DFT results

r2SCAN+rVV10 run on clean (110)-oriented AlAs surface, reaction SiH4(g) → SiH3* + H* (dissociative adsorption; SiH3 goes to the As atom and H to the Al atom) at two bonded surface atoms (bare Al and bare As), calculated in a cell of 1.36 square nanometers finished: new Si-As bond length in the product = 2.34 Å, new H-Al bond length in the product = 1.59 Å
r2SCAN+rVV10 run on clean (001) surface of silicon with 2×1 periodicity, reaction SiH3CH3(g) → SiH2CH3* + H* (dissociative adsorption; SiH2CH3 goes to the As atom and H to the Si atom) at the two atoms of one dimer (bare Si and bare As), cell cross-section 2.36 nm² parallel to the surface finished: length of the newly formed Si-As bond in the product = 2.38 Å, length of the newly formed H-Si bond in the product = 1.49 Å